F6 K3 Pd1 (P2_1/c, No. 14); r2SCAN; net moment: 0.1 μB per atom
C10H14MnN4O8 (P-1); r2SCAN+rVV10; hole mass (along [01−1]): 6.8 m_e
Pd2 Rh1 Sc3 Sn3 (P-62m, No. 189), recoil-free γ-ray resonance absorption by tin-119; r2SCAN; isomer shift against CaSnO3 or SnO2 (Sn): 1.61 mm/s; quadrupole splitting (Sn): -0.75 mm/s; field gradient Vzz (Sn): 8.83 ×10²¹ V/m²; field gradient's asymmetry (Sn): 0.36
SrCa2Sn9 (P4/mmm); r2SCAN; permittivity at 633 nm (ε1): -32; permittivity at 633 nm (ε2): 20
Cl6 Co1 Pt1 (C2/c, No. 15); r2SCAN+U+rVV10; field gradient Vzz (Co): 8.69 ×10²¹ V/m²; field gradient's asymmetry (Co): 0.23; quadrupole coupling size (Co): 88.2 MHz; highest NQR line (Co): 18.8 MHz
C9H12N4S2 (Fdd2, No. 43); r2SCAN+rVV10 shifted to the HSE06 gap; refractive index at long wavelengths: 1.83; electronic permittivity: 3.37; refractive index at 589 nm: 1.89; birefringence at long wavelengths: 0.286; birefringence at 589 nm: 0.335; Abbe number: 21
U(HPO3)2 (uranium(IV) phosphite) (P-3m1, No. 164); r2SCAN+rVV10 shifted to the HSE06 gap; refractive index at 589 nm (across c): 1.71; refractive index at 589 nm (along c): 1.64
Ge1 Te1 Th1 (I4/mmm, No. 139); HSE06; calculated band gap: 0.0 eV
Ge1 Hg1 Te4 Tl2 (I-42m, No. 121); r2SCAN+rVV10; shear modulus: 12.9 GPa; Young's modulus: 33.5 GPa; Poisson ratio: 0.30; density: 7.84 g/cm³; hydrostatic bulk modulus: 27.3 GPa; universal anisotropy index: 0.34
I4 S1 Sb4 Se3 (Pm, No. 6); r2SCAN+rVV10; energy above hull: 2 meV/atom; cohesive energy: 2.72 eV/atom; density: 5.54 g/cm³; formation energy with spin-orbit coupling: -0.354 eV/atom
C10H12Cl2CuO6 (C2/c, No. 15); r2SCAN+rVV10 shifted to the HSE06 gap; refractive index at long wavelengths: 1.83; electronic permittivity: 3.35; refractive index at 589 nm: 1.98; birefringence at long wavelengths: 0.566; birefringence at 589 nm: 0.739; onset of direct absorption at 1 per μm: 2.19 eV
K3 Pm2 Tb1 Te6 (C2/m, No. 12); r2SCAN+rVV10; electron density of states mass: 1.3 m_e; effective density of conduction states at 300 K: 3.8e+19 per cm³; distance to the next conduction band: 0.23 eV; hole mass: 0.53 m_e; hole density of states mass: 1.0 m_e; effective density of valence states at 300 K: 2.5e+19 per cm³